First-principles data

The (100) surface plane of orthorhombic InAg2 (space group Pnma) (11.9 Å film) was studied in HSE06, where its electron work function equals 4.2 eV.
V_Br^0 in a sheet of LuH2Br (32-atom cell) was studied in LDA (remark: doubtful), where its electron work function equals 4.1 eV.
Within PBEsol, the (010) surface of CoCu5Al4 (space group C2/m) (4.0 Å film) is found to have an electron work function of 4.5 eV.
The (101) surface plane of tetragonal NiIr4Y5 (space group P4/mmm) (9.8 Å film) was studied in r²SCAN, where its electron work function equals 3.6 eV.
Within optB88-vdW, the (100) surface of Nb2MoGa2 (space group P4/mbm) (6.7 Å film) is found to have an electron work function of 4.5 eV.
The (110) surface plane of cubic IrRuMnNb (space group F-43m) (6.5 Å film) was studied in HSE06, where its electron work function equals 4.6 eV.
Within PBEsol, the (311) surface of L12 TiIr3 (space group Pm-3m) (5.8 Å film) is found to have an electron work function of 4.6 eV.
Within HSE06, the (11-20) surface plane of rhombohedral Co2Fe2Mn3 (space group R-3m) (4.8 Å film) (remark: doubtful) is found to have an electron work function of 4.5 eV.